1. Ir(C2H4)2Cp adsorbed on Ir(211) precovered with 7.7 NH per nm², slab area 1.82 × 10⁻¹⁴ cm² per cell: rev-vdW-DF2 q_Bader(ads) -0.48 e, work function change upon adsorption, ΔΦ 0.11 eV, wavenumber of the stiffest harmonic adsorbate mode 3139 cm-1